monoclinic NaMgSbS3 [No. 11] was studied in r2SCAN+rVV10, where its E_form equals -1.05 eV atom⁻¹.